Calculated properties

HSE06 hybrid DFT gives the Oᵢ⁰ defect in LiBaInCl₆ (space group P312, trigonal) (27-atom cell) a maximum atomic displacement in the host lattice of 0.839 Å.

DFT (PBEsol) predicts that the V_Pd⁰ defect in Fe₆PtPd (space group P4/mmm, tetragonal) (32-atom cell) has a DOS near EF (about ±0.4 eV) of 1.211 states/eV per atom, a spin polarisation near the Fermi level of -40.85 %, a total spin magnetic moment of the cell of 65.98 Bohr magnetons and a maximum site-projected spin moment of 2.692 Bohr magnetons.

rev-vdW-DF2 predicts that the (100) surface of MgPtIn (space group I4mm, tetragonal) (8.7 Å film) has a DOS near EF (about ±0.2 eV) of 0.362 states/eV per atom.

HISS predicts that the (010) surface of TiNi2CuAl2 (space group Amm2) (4.2 Å film) has a DOS near EF (about ±0.2 eV) of 0.543 states/eV per atom.

PET-MAD-S 1.6 (machine-learned potential) gives Cs₂IBr₃F₂ (space group I4mm, tetragonal) an atomic volume of 35.0 Å³ per atom.

r2SCAN meta-GGA gives the Mn_Fe defect in cubic perovskite BaFeO₃ (1 in 7) (remark: doubtful: the cells may differ in a second way, such as a distortion that only some of them made, so their differences needn't come from the stated change) a DOS near EF (about ±0.4 eV) of 0.104 states/eV per atom, a spin polarisation near the Fermi level of 41.03 % and a maximum site-projected spin moment of 3.237 Bohr magnetons.

r2SCAN meta-GGA gives the V_Ca⁰ defect in Sr₂CaMoN₄ (space group Pmn2₁, orthorhombic) (32-atom cell, from the pure elements) a formation energy E_f of 6.01 eV.

DFT (PBEsol) gives the Mg_Si⁰ defect (site 1 of 2) in Mg₂Si (space group P6̄2m, hexagonal) (54-atom cell) a DOS near EF (about ±0.4 eV) of 0.277 states/eV per atom.